Computed values

ordered Ba0.5Sr0.5Au2AgZn2 (C2/m, monoclinic), under 6 GPa
functional: vdW-DF-cx
density of states within about 0.4 eV of the Fermi energy: 0.346 states/eV per atom

Li4CuPBrCl (Imm2, orthorhombic)
functional: PBEsol
calculated electronic band gap: 0.94 eV

BaSn2Ge2 (I4/mmm)
functional: PET-OMat-S (machine-learned potential)
C44: 4.66 GPa
Poisson's ratio ν_H in the Hill approximation: 0.436
polycrystalline P-wave velocity: 3.062 km s⁻¹
transverse sound velocity v_t of the polycrystalline aggregate: 1.034 km s⁻¹
elastic Debye temperature θ_D: 113.4 K

CdGaSbTe (R3m, rhombohedral), (0001) in-plane biaxial strain of +0.75%
functional: r2SCAN
volume: 32.2 Å^3/atom

SnGe2 (P-3m1, trigonal), +1% biaxial strain in (0001), no Poisson relaxation
functional: rVV10
density of states within about 0.2 eV of the Fermi energy: 0.071 states/eV per atom

ZrMoSe2Te2 (P3m1, trigonal)
functional: rVV10
lowest zone-centre optic mode frequency (negative when imaginary): 27.21 cm⁻¹

InGaNSb (Pmn2_1, orthorhombic)
functional: PET-OMat-S (machine-learned potential)
bulk modulus B_0: 67 GPa

YCrF6 (R-3, rhombohedral), (0001) in-plane biaxial strain of -4.5%
functional: PBE0
highest spin magnetic moment among all atomic sites: 2.576 μ_B
E_strain: 4.371 meV per atom
average in-plane stress (σ_xx + σ_yy)/2 (tensile > 0): -0.772 GPa

PtSeTe (C2/m, monoclinic), +2.25% shear deformation between [010] and [001]
functional: LDA
density of states within about 0.2 eV of the Fermi energy: 0.395 states/eV per atom
E_strain: 1.959 meV per atom
stress in shear: 1.265 GPa

La3Rh2In3 (P-62m)
functional: HSE12s
calculated electronic band gap: 0.00 eV

MgHfBi (P4/nmm, tetragonal)
functional: r2SCAN
volume: 23.9 Å^3/atom

ordered ZnSn0.5Si0.5O3 (R3, rhombohedral)
functional: MGGAC
directionally averaged hole effective mass (harmonic mean): 2.433 m0